DFT results

Compound; Space group; Functional; Mean density of states in a window of roughly ±0.2 eV centred on E_F [states/eV per atom]
CaNiCN; P4/nmm; DFT (LDA); 0.329